Simulation summary

With B3LYP-D4/C-PCM with no outer waters, we obtain for [SiF(OH)₄]⁻ in aqueous solution (trigonal-bipyramidal geometry, singlet state) a bond length from Si to F of 1.763 Å, a shortest bond length from Si to hydroxide of 1.688 Å and a longest bond length from Si to hydroxide of 1.746 Å.
With B3LYP-D4/C-PCM with no outer waters, we obtain for aqueous [SiF(OH)3] (tetrahedral, singlet) a bond length from Si to F of 1.612 Å and a bond length from Si to hydroxide of 1.620 Å.